## triclinic Ru₆Co₈CuAg [P1]
PET-OMat-S (machine-learned potential) results
E_form: 0.22 eV per atom

## tetragonal Cs₂SnCl₂I₂(100) surface [I4/mmm], 5.5 Å film
PBEsol+D3 results
VBM depth below vacuum: 5.10 eV

## tetragonal Nb₂CrPt₉ [P4/mmm]
optPBE-vdW results
N(E) within ~0.4 eV of EF: 0.642 states/eV per atom
electron spin polarization in an energy window around EF: 34.38 %
max. atomic spin moment ms: 3.346 Bohr magnetons

## tetragonal CaCoSi(100) surface [P4/nmm], 5.8 Å film
r2SCAN+rVV10 results
N(E) within ~0.2 eV of EF: 0.565 states/eV per atom

## In5PAs4 [Imm2], (010) surface, 10.7 Å film
DFT-LDA results
remark: doubtful: it includes the strain energy of another functional's geometry
surface formation energy: 0.66 J m-2

## Sr2Zn2GeSn [P-6m2], Si substituting for Ge, 1 in 4
optB88-vdW results
N(E) within ~0.4 eV of EF: 0.312 states/eV per atom

## rhombohedral Al₂Mo₃W₂ [R3̄m]
r2SCAN meta-GGA results
N(E) within ~0.4 eV of EF: 0.753 states/eV per atom
enthalpy of mixing ΔH_mix from the R3̄m end members Al₂W₅ and Al₂Mo₅: -37.69 meV atom⁻¹

## TaNb2Ge2 [P4/mbm], (100) surface, 6.8 Å film
WC results
remark: doubtful: it includes the strain energy of another functional's geometry
surface formation energy: 2.42 J m-2

## ilmenite NiTiO₃ [R3̄], Mo_Ti, 1 in 8
evGW@r2SCAN results
remark: not the ground state; doubtful
computed max. energy gap near EF: 1.724 eV
computed E_gap (HOMO-LUMO): 1.704 eV

## orthorhombic Al₃P₂Sb(100) surface [Imm2], 12.1 Å film
HSE06 hybrid DFT results
computed VBM–CBM gap: 1.67 eV

## orthorhombic Al₂SiO₅ [Pnnm], Te_Si, 1 in 4
HSE06 hybrid DFT results
unit-cell edge length a: 7.789 Å
b-axis lattice constant: 7.950 Å
c-axis length: 5.679 Å
doped-site bond distance d_avg, averaged over the 4 nearest neighbours: 1.925 Å
volume change per atom: 2.795 %

## tetragonal Ag₄SiO₄(001) surface [P4₂/n], 7.0 Å film
HSE12s results
VBM depth below vacuum: 7.13 eV

## orthorhombic MoSeTe [Imm2], Bi_Se (site 2 of 2), 1 in 8
HSE06 hybrid DFT results
computed max. energy gap near EF: 0.750 eV
computed E_gap (HOMO-LUMO): 0.000 eV

## orthorhombic ordered Cd₀.₅Hg₀.₅Te [Fdd2]
PET-OMat-S (machine-learned potential) results
average volume per atom: 36.7 Å^3/atom

## Ni6Zn2C [Fm-3m], Al substituting for Zn, 1 in 8
r2SCAN+SOC results
N(E) within ~0.4 eV of EF: 0.359 states/eV per atom

## CaLaRh4In2 [P-6m2], (11-20) surface, 9.1 Å film
DFT (PBEsol) results
E_vac − EF: 3.61 eV

## orthorhombic BaPb₄Se₅ [Immm]
PET-OMat-S (machine-learned potential) results
average volume per atom: 31.5 Å^3/atom

## cubic NbPtNi₄ [F4̄3m]
DFT (PBEsol) results
N(E) within ~0.4 eV of EF: 0.905 states/eV per atom

## tetragonal Cu₂MoTe₄ [I4̄], neutral Mo_Cu, 35-atom cell
r2SCAN meta-GGA results
computed max. energy gap near EF: 0.390 eV
computed E_gap (HOMO-LUMO): 0.390 eV

## monoclinic BaMgN₄ [C2]
r2SCAN meta-GGA results
density: 3.935 g/cm3
average nearest-neighbor distance: 1.619 Å
mean separation ⟨d⟩ between magnesium and its 10 closest neighbors: 2.658 Å

## hexagonal La₂NiCuGe₂ [P6̄m2]
SevenNet-l3i5 (machine-learned potential) results
E_form: -0.71 eV per atom

## orthorhombic ordered CoAs₀.₂₅Sb₀.₇₅ [Pmm2], P_As, 1 in 4
BEEF-vdW results
remark: doubtful: it includes the strain energy of another functional's geometry
energy of substitution: -0.25 eV

## V2Ru2Ga [Cmcm], (001) surface, 8.3 Å film
WC results
computed VBM–CBM gap: 0.00 eV

## Sr2OTe [Cmcm], (110) surface, 12.2 Å film
DFT-LDA results
EA: 2.99 eV